First-principles data

Crystal; Space group; System; Functional; Remark; Result; experiment
TeO3; R-3c; at 10 GPa; PBE+D3(BJ); -; softest optical mode frequency at q = 0 (negative if unstable) 166.9 cm-1; -
MoSe2; -; freestanding sheet, uniaxially strained in-plane by +2.4%, normal to a shortest lattice vector, remaining dimensions unchanged; DFT-LDA; -; electron effective mass m* 0.51 mₑ; -
Au4BiIn7; Amm2, orthorhombic; ε_biax = +2.4% in the (100) plane, all other strains zero; RPBE; doubtful; E(ε) − E(0) 9.943 meV/atom; -
C2LiO6P; R32, rhombohedral; -; PET-OMat-S (machine-learned potential); -; V/N 10.3 Å³ per atom; -
BaSrTi2O6; P4/mmm; P4/mmm order with 33% unlike pairs; LAK; -; theoretical bandgap 2.42 eV; Ba0.5Sr0.5TiO3 (alloy, Pm-3m): optical gap 3.2 eV (film, spin-coated at 8000 rpm on Si(100), annealed 850 C, reflectance Tauc plot)
BaCaO6Ti2; Fm-3m, cubic; -; DFT-LDA; -; softest optical mode frequency at q = 0 (negative if unstable) -145.4 cm-1; -
In3Na5O4; Pmm2, orthorhombic; -; r2SCAN meta-GGA; doubtful; near-Fermi-level density of states (DOS, window half-width ≈ 0.4 eV) 0.116 states/eV per atom; -
Ge2Sb2Se5; Cm; -0.8% biaxial strain in the (010) plane; r2SCAN meta-GGA; -; "first-shell Ge bond distance (max.) 3.224 angstrom; εzz (z normal to the (010) plane) 0.074 %"; -
cubic GaLaO3; -; -; optB88-vdW; -; "Voigt-Reuss-Hill Poisson ratio ν_VRH 0.250; polycrystalline longitudinal sound velocity 6.777 km s⁻¹; vt (polycrystal) 3.913 km s⁻¹; elastic-constant Debye temperature TD 563.9 K"; -
LiNaNi2O4; C2/m, monoclinic; (001) biaxial strain, ε = -2%; DFT (PBE); -; net spin moment 0.25 μ_B/atom; -
CdTe4Zn3; Cm, monoclinic; -; HSE06@PBE; -; theoretical bandgap 1.89 eV; -
Ga4Te2SeS; -; sheet, +1.2% biaxial strain in its plane; SCAN; -; theoretical bandgap 1.79 eV; -
Ga3AlAs4; R3m; +1% uniaxial strain along [1-100]; DFT (PBEsol); -; mean lateral strain ε_lat -0.232 %; -
InN6Sc2Y3; Cm, monoclinic; (001) biaxial strain, ε = -2%; SevenNet-l3i5 (machine-learned potential); -; V/N 13.2 Å³ per atom; -
GaInSb2; P3m1, trigonal; -; DFT (PBE); doubtful: it includes the strain energy of another functional's geometry; ΔEf -0.11 eV/atom; -
Al3GaSb4; P-4m2, tetragonal; pressurized to 8 GPa; DFT-LDA; -; electron effective mass m* 0.29 mₑ; -
Mg3Se2SnTe2; Pmmm, orthorhombic; -; DFT (PBEsol); doubtful; near-Fermi-level density of states (DOS, window half-width ≈ 0.2 eV) 0.068 states/eV per atom; -
CdPbSSe; P4/mmm, tetragonal; -; AM05; -; ΔEf -0.43 eV/atom; -
CrN3Sr2; P-1, triclinic; pressurized to 6 GPa; r2SCAN meta-GGA; doubtful; harmonic average of the effective mass of holes over crystal directions 2.836 mₑ; -
Ba2FeNbO6; P4/mmm, tetragonal; -; r2SCAN meta-GGA; not the ground state; ΔEf -2.86 eV/atom; -
InTe; -; freestanding sheet; PET-MAD-S 1.6 (machine-learned potential); -; in-plane ⟨Y2D⟩ 41.45 N/m; -
S3SbSc; Immm, orthorhombic; pressurized to 4 GPa; DFT-LDA; -; V/N 19.3 Å³ per atom; -
O5V2; C2/m, monoclinic; using the Ta2O5 cell parameters; DFT (PBEsol); doubtful: it relaxed to a cell whose proportions differ from the given one's by over 8%; theoretical bandgap 0.85 eV; unstrained O5V2 (Pmmn): band gap 2.17 eV
InGaN2; R3m; -; PBE+D3(BJ); -; softest optical mode frequency at q = 0 (negative if unstable) 98.59 cm-1; -
Ge2HfO8Zr; C2/m, monoclinic; uniaxial [010] strain of +1%; HSE06@PBE; -; theoretical minimum direct band gap 3.093 eV; -
AuBiTe2; P3m1, trigonal; -; PBEsol+D3(BJ); doubtful: it includes the strain energy of another functional's geometry; ΔEf 0.18 eV/atom; -
GeSi10Sn; Cm, monoclinic; ε_biax = -3.6% in the (010) plane, all other strains zero; MACE-MPA-0 (machine-learned potential); -; "E(ε) − E(0) 37.03 meV/atom; ⟨σ∥⟩ (tension positive) -8.101 GPa"; -
Cd3CS; Pmmm; -; MACE-MPA-0 (machine-learned potential); doubtful: it relaxed to a cell whose proportions differ from the given one's by over 8%; softest optical mode frequency at q = 0 (negative if unstable) -75.08 cm-1; -
tetragonal Si2W; -; uniaxial [001] strain of -2.4%; DFT (PBE); -; "near-Fermi-level density of states (DOS, window half-width ≈ 0.2 eV) 0.082 states/eV per atom; E(ε) − E(0) 13.84 meV/atom; uniaxial stress (tension positive) -13.37 GPa"; -
Ga2GeO7Si; Cm, monoclinic; -; WC; -; electron effective mass m* 0.31 mₑ; -
Nb3Sn; Pm-3m, cubic; -; DFT-LDA; doubtful; average Fermi velocity 3.038 10⁵ m/s; -
rutile TiO2; P42/mnm; +2.4% biaxial strain in the (100) plane, other dimensions held; DFT (PBE); -; "E(ε) − E(0) 18.78 meV/atom; ⟨σ∥⟩ (tension positive) 11.14 GPa"; -